| compound | symmetry | system | method | remark | ¹¹B nuclear quadrupole coupling eQV_zz/h [MHz] | Voronoi spin population of the atom [electrons] |
|---|---|---|---|---|---|---|
| h-boron nitride | P63/mmc | C_B–V_B, at the measured lattice, charge 0, spin 1, about Cs symmetry, nucleus: B with 3 N at 1.39 to 1.47 Å, 3.95 Å from the atom with the most spin | r²SCAN on HSE06 geometries | not fully relaxed | 3.41 | -0.005 |